Simulation summary

The (010) surface of WF6 (Pnma) was studied in r2SCAN+rVV10, where its surface energy per unit area equals 0.12 J/m².